Calculations on the (11-20) surface of rhombohedral NaLuSe2 [R-3m] (10.0 Å slab) with PBEsol yield an E_vac − E_VBM of 4.7 eV. With HSE06, we obtain for the (11-20) surface of trigonal YZr3C2S2 [P3m1] (8.6 Å slab) a vacuum work function of 2.9 eV. With r2SCAN, we obtain for the (100) surface of orthorhombic HfRhSi [Pnma] (12.9 Å slab) a vacuum work function of 3.0 eV. Calculations on the (100) surface of tetragonal In2GaAs2Sb [I-4m2] (4.3 Å slab) with HSE06 yield a theoretical min. direct gap of 1.247 eV. With r2SCAN+rVV10, we obtain for Ni substituting for Si in Y3FeAl3Si2 [P-62m] (1 in 6) a substitution energy of 1.4 eV. Calculations on In substituting for Pb (site 2 of 2) in Pb2ZrTiO6 [R3m] (1 in 8) with WC (remark: doubtful: it includes the strain energy of another functional's geometry) yield a substitution energy of 1.3 eV. Calculations on Zr_Ca in orthorhombic CaCu2O3 [Pmmn] (substituted fraction x = 1/8) with PBEsol yield a density of states within about 0.4 eV of the Fermi energy of 0.312 states/eV per atom. Calculations on tetragonal Nb8NiPt3 [I4mm] with HISS yield a density of states within about 0.4 eV of the Fermi energy of 0.637 states/eV per atom and a ΔE_mix vs. P4/nmm Nb2Pt and P4/nmm Nb2Ni of -2.519 meV per atom. With HSE06, we obtain for triclinic CsPbInBr5Cl [P1] (remark: doubtful: it includes the strain energy of another functional's geometry) a ΔE_mix vs. P312 CsPbInCl6 and P312 CsPbInBr6 of 0.134 meV per atom. With HSE06, we obtain for the (11-20) surface of CaPdCuGa [R3m] (8.6 Å film) (remark: doubtful: it includes the strain energy of another functional's geometry) an E_surf of 1.1 J m-2. Calculations on the (311) surface of cubic IrSn2 [Fm-3m] (5.7 Å slab) with HSE06 (remark: doubtful: it includes the strain energy of another functional's geometry) yield an E_surf of 1.2 J m-2. Calculations on the (001) surface of monoclinic Ti4Mo [P21/m] (8.0 Å slab) with PBEsol yield a density of states within about 0.2 eV of the Fermi energy of 1.788 states/eV per atom. Calculations on the (100) surface of monoclinic InGa4Al [C2/m] (13.5 Å slab) with WC yield a vacuum work function of 3.9 eV. Calculations on hexagonal GdAgGe [P-62m] with HSE06 yield a magnetization M of 2.4 μ_B/atom. Calculations on a neutral Mg vacancy (6-fold site) in Mg2SiGeO6 [P1] (30-atom cell, from the pure elements) with r2SCAN yield a defect formation enthalpy ΔHf of 5.8 eV. With PET-OMat-S (machine-learned potential), we obtain for Li_Ag (site 1 of 3) in orthorhombic ordered SrAg2Sn0.5Ge1.5 [C222] (substituted fraction x = 1/12) a substitution energy of -0.3 eV.